Calculated properties

Q: What does AMSET without the carriers' screening of phonons (r2SCAN's bands fitted to HSE06's, with spin-orbit coupling) give for chalcopyrite BeSiP2?
A: The AMSET hole drift mobility at T = 600 K is 120 cm²/Vs, the maximum p-type power factor at 600 K from AMSET is 61.9 μW/(cm K²), the AMSET thermopower at 600 K for 10¹⁹ cm⁻³ hole doping is 450 μV K⁻¹, the figure of merit zT at 600 K and optimal hole doping, using an assumed value of κl is 1.59, the AMSET-calculated p-type mobility at 600 K along the axis with the second-highest mobility is 120 cm²/Vs and the inverse hole lifetime due to polar phonons in the impurity-free crystal at 600 K is 22.9 per ps.